Simulation summary

With a mean-field microkinetic model on r2SCAN+rVV10//rev-vdW-DF2 (worse than guessing on published processes), we obtain for thermal ALD of tungsten films on W(110) from WF$_{6}$, with SiH(CH$_{3}$)$_{3}$ as the second reactant (doses: 10 Pa for 2 s then 100 Pa for 10 s, with 5 s purges) (remark: this model missed its lab check; saturation is unsure, as dense layers rebuild the surface; no growth of W, with solid C favoured; that may be false, as this functional puts deposition too far uphill) a net areal density of W atoms added per cycle at 200 °C of 0.00 atoms/nm², a net areal density of W atoms added per cycle at 300 °C of 0.00 atoms/nm² and a net areal density of W atoms added per cycle at 400 °C of 0.00 atoms/nm².